[DFT (r2SCAN)] Rh4AuSb12 in Im-3: heat of formation = -0.33 eV per atom